Calculated properties

Al$_{3}$La$_{2}$Mg (R$\bar{3}$m), (11$\bar{2}$0) surface; r2SCAN+rVV10; work function 3.80 eV
GaN$_{32}$Zr$_{31}$ (Pm$\bar{3}$m); r²SCAN; crystallographic density D$_{x}$ 7.24 g/cc; E$_{hull}$ (compound itself excluded from the hull) 47 meV per atom; cohesive energy 7.06 eV/atom; Fermi-level density of states 0.30 per eV per atom
MgPd2Ag (I4/mmm); PBEsol; total magnetic moment per atom 0.00 μ_B/atom
Ga$_{3}$Ge$_{2}$O$_{14}$SbSr$_{3}$ (P321); r²SCAN; rigidity modulus 47 GPa; elastic modulus 122 GPa
In$_{2}$S$_{7}$Sn$_{3}$ (P2$_{1}$/m); r²SCAN; V/N 23.2 Å³/atom
Cu2ZnSiTeS3 (P1), (011) surface; r2SCAN+rVV10; surface formation energy 0.57 J/m^2
BaLi$_{2}$S$_{4}$Sn (I$\bar{4}$2m); r²SCAN; bulk modulus B$_{0}$ 40 GPa
AsF$_{48}$S$_{7}$ (Im$\bar{3}$m); rev-vdW-DF2 (remark: the magnetic order is undecided); largest site-resolved magnetic moment 0.14 Bohr magnetons; magnetization 0.01 T; magnitude of the spin polarisation P at the Fermi energy 59 %